Calculated properties

At the PBE level, Zr2PtNiSn2 in R3m (-1.5% uniaxial strain along [1-100]) (remark: doubtful) shows an electron band mass of 0.90 mₑ.